* LaPd2Al9 in No. 141: r²SCAN La 5d orbital occupancy per atom 2.3, centre of gravity of the occupied La 5d states with respect to the Fermi energy -2.71 eV, La 4f orbital occupancy per atom 0.2, centre of gravity of the occupied La 4f states with respect to the Fermi energy -1.25 eV, Pd 4d orbital occupancy per atom 9.3, centre of gravity of the occupied Pd 4d states with respect to the Fermi energy -4.71 eV
* C8H2Cl2O4Zn in P21/c: r²SCAN+rVV10 O 2p orbital occupancy per atom 4.8, centre of gravity of the occupied O 2p states with respect to the top of the valence band -3.82 eV, Cl 3p orbital occupancy per atom 5.0, centre of gravity of the occupied Cl 3p states with respect to the top of the valence band -2.91 eV